compound  system  method  remark  surface binding energy of the solute relative to a substitutional site in bulk Ir, negative for binding, at the most stable site on either fracture surface [eV]
manganese at the Σ5 (310)[001] symmetric tilt grain boundary in fcc iridium  1 solute atom per 0.94 nm²  DFT (r2SCAN)  not checked against measurements  -0.88